First-principles data

## Al2 As6 Ga1 In3 in C222
MS0 results
remark: doubtful: it includes the strain energy of another functional's geometry
E_f: -0.4 eV per atom

## Ge3 Sb2 Se3 Te3 in R3m
DFT-HSE06 results
remark: doubtful: it includes the strain energy of another functional's geometry
E_f: -0.1 eV per atom

## N1 O1 V6 in R-3
RPA@PBEsol results
remark: doubtful: it includes the strain energy of another functional's geometry
E_f: -0.8 eV per atom

## Pt1 Sn1 U1 in P-62m
DFT-r2SCAN results
E_f: -0.8 eV per atom